DFT results

Q: What does DFT-PBEsol give for AlGa5N6 (P31m, no. 157)?
A: The atomic volume is 11.2 Å3/atom.

Q: What does DFT-PBE give for a neutral Ti-on-Al antisite defect (site 1 of 2) in Al6TaTi (P-6m2, no. 187) (24-atom cell, from the pure elements) (remark: doubtful: it includes the strain energy of another functional's geometry)?
A: The formation energy E_f is -0.32 eV.

Task: estimate the DFT-PBEsol result for the (11-20) CN3Ta2W2 surface (P3m1, no. 156) (4.4 Å film).
Answer: DOS within ~0.2 eV of EF 0.720 states/eV per atom

Task: estimate the DFT-r2SCAN result for the (10-10) GeMnPd surface (P-62m, no. 189) (4.1 Å film).
Answer: work function φ 4.35 eV